Calculated properties

Hf3Cu4As2 [P-62m] by PET-OMAD-S (machine-learned potential) → formation energy per atom -0.52 eV per atom
tetragonal Ca2Cd2O3S [P4/mmm] by PBEsol → formation energy per atom -1.72 eV per atom
tetragonal MgCd2Te3 [I-4m2] by rSCAN (remark: doubtful: it includes the strain energy of another functional's geometry) → formation energy per atom -0.72 eV per atom
tetragonal CaPbNb2O6 [P4/mmm] by SevenNet-l3i5 (machine-learned potential) → formation energy per atom -2.30 eV per atom